According to rev-vdW-DF2, β-Ta2H (C222) has a nearest-neighbour H-H distance of 2.924 angstrom, a nearest H–Ta separation of 1.934 angstrom and a nearest-neighbour Ta-Ta distance of 2.819 angstrom.